the reaction RuCp2* → Ru(cyclo[CCHCHCHCH])(Cp)* + H* on Ru(0001) precovered with 10.1 H per nm², 1.59 nm² cell; harmonic transition-state theory on RPBE//rev-vdW-DF2 (remark: the search may have missed a lower arrangement of the layer; may be too fast, as any rise to the separated fragments isn't counted; the reactant is unbound in this method, so this means little); base-10 logarithm of the forward reaction rate constant in s⁻¹ at 200 °C: 12.1; base-10 logarithm of the forward reaction rate constant in s⁻¹ at 300 °C: 12.2; base-10 logarithm of the forward reaction rate constant in s⁻¹ at 400 °C: 12.3